First-principles data

reaction ZrCl4* + Si* → ZrCl3* + SiCl* on Si-terminated ZrSi2(021) (axes c < a < b) by rev-vdW-DF2 → Zr-Cl distance in the transition state (breaking bond) 2.66 Å, Cl-Si distance in the transition state (forming bond) 2.55 Å, magnitude of the transition state's imaginary frequency (rigid slab) 43 cm-1, net Bader charge on the adsorbate in the transition state -0.48 e, zero-point correction to the forward barrier -0.01 eV